Simulation summary

At the DFT (r2SCAN) level, a (10-11)-oriented C6 Fe1 Mn2 N6 surface (P-31m) (outermost layer half a layer of N, subsurface C, half a layer of N and MnC) shows an outer atoms move out from slab middle (N) of -0.08 Å.
According to r2SCAN+rVV10, a (20-1)-oriented F1 In1 S4 Sb2 surface (C2/m) (outermost layer S, subsurface Sb) has an outer atoms move out from slab middle (S) of -0.01 Å.
According to DFT (r2SCAN), a (111)-oriented C1 Ca3 Ir2 surface (C2/c) (outermost layer Ca, subsurface Ca and Ca) has an outer atoms move out from slab middle (Ca) of -0.17 Å.
At the DFT (r2SCAN) level, a (111)-oriented Bi2 O4 Pd1 surface (P4/ncc) (outermost layer half a layer of Bi, subsurface O, O, BiPdO, O, half a layer of Bi and O) shows an outer atoms move out from slab middle (Bi) of -0.31 Å.
According to DFT (r2SCAN), a (130)-oriented Pb2 Pt3 Se2 surface (Cmcm) (outermost layer Se (out of Pt2Se), subsurface Pt, Pb, 2 Pt (out of Pt2Se) and Se) has an outer atoms move out from slab middle (Se) of -0.31 Å.
According to DFT (r2SCAN), the (031) surface of Y4Zr3O12 (P-1) (ending in ZrO2 over Y4ZrO8) has an outer atoms move out from slab middle (Zr) of -0.33 Å.
At the DFT (r2SCAN) level, a (101)-oriented Ge2 La1 Pt2 surface (P4/nmm) (outermost layer half a layer of La, subsurface PtGe) shows an outer atoms move out from slab middle (La) of -0.31 Å.
At the DFT (r2SCAN) level, a (11-20)-oriented Ag3 N1 O3 Se1 surface (R3c) (outermost layer Ag, subsurface O) shows an outer atoms move out from slab middle (Ag) of -0.63 Å.
At the DFT (r2SCAN) level, the (11-20) surface of Y3MnGaS7 (P63) (ending in Y over YS2) shows an outer atoms move out from slab middle (Y) of -0.48 Å.
At the DFT (r2SCAN) level, a (001)-oriented Ba1 Pd1 Sn1 surface (P21/c) (outermost layer BaSn, subsurface Pd) shows an outer atoms move out from slab middle (Ba) of -0.02 Å and an outer atoms move out from slab middle (Sn) of 0.00 Å.
According to DFT (r2SCAN), a (10-11)-oriented Li2 Pd1 surface (P6/mmm) (outermost layer Li, subsurface Pd) has an outer atoms move out from slab middle (Li) of 0.42 Å.
At the r2SCAN+rVV10 level, a (010)-oriented In2(C2O4)(SeO3)2·4H2O surface (P-1) (outermost layer H, subsurface O) shows an outer atoms move out from slab middle (H) of -1.02 Å.